Calculated properties

Ge₂BiSbTeSe₄ (Cm) by DFT-PBEsol (remark: doubtful: the cell and its end members may not have kept one structure) → energy of mixing ΔE_mix (reference states: Ge₂BiSbTe₅ and Ge₂BiSbSe₅, both in space group Cm) 10.83 meV per atom